Computed values

Compound & System & Method & Result \\
\hline
gaseous Pd(NH2)(acac) & name: (acetylacetonato)(amido)palladium & ωB97M-V//ωB97X-D3(BJ) & Pd 4d share of the extra electron's orbital in the relaxed anion 43 %; N 2p share of the extra electron's orbital in the relaxed anion 36 %; O 2p share of the extra electron's orbital in the relaxed anion 8 %; Pd 5s share of the extra electron's orbital in the relaxed anion 4 %; share of the extra electron's orbital in the relaxed anion that lies outside the free atoms' occupied shells 6 %; root-mean-square radius of the extra electron's orbital in the relaxed anion 1.8 Å \\
gaseous Pd(OH)(hfac) & name: (hexafluoroacetylacetonato)(hydroxo)palladium & ωB97M-V//ωB97X-D3(BJ) & Pd 4d share of the extra electron's orbital in the relaxed anion 56 %; O 2p share of the extra electron's orbital in the relaxed anion 28 %; Pd 5s share of the extra electron's orbital in the relaxed anion 6 %; share of the extra electron's orbital in the relaxed anion that lies outside the free atoms' occupied shells 8 %; root-mean-square radius of the extra electron's orbital in the relaxed anion 1.6 Å \\